Calculated properties

Compound & Symmetry & System & Method & Calculated smallest direct gap [eV] & experiment \\
\hline
Ir$_2$SbAsS$_2$ & No. 4 & (001)-oriented surface, d$_{slab}$ = 5.9 Å & HSE06@PBE & 0.987 & - \\
Cs$_2$ZrI$_6$ & No. 225 & (111)-oriented surface, d$_{slab}$ = 13.3 Å & HSE06@PBE & 3.176 & - \\
Si & C2/m & (001) surface, 20.4 Å film, hydrogen-capped & PBE & 0.895 & bulk Si (diamond structure, Fd-3m): smallest direct gap = 3.35 eV (at Gamma point) \\
Mg$_2$CdO$_3$ & No. 71 & (010)-oriented surface, d$_{slab}$ = 6.7 Å & PBEsol & 1.858 & - \\